Computed values

- SiO2 on Si(001) under 1.5% biaxial compression, Si dangling bond (backed by three Si, a model of the Pb1 centre) near the interface, 1.0 Å on the Si side of interface 1, EF − E_VBM(Si) = 0, against free H2 molecules: HISS (remark: one site in one model; not checked against measurements) formation energy from the H-passivated site (charge +1) 0.96 eV, formation energy from the H-passivated site (charge 0) 1.07 eV, formation energy from the H-passivated site (charge -1) 2.35 eV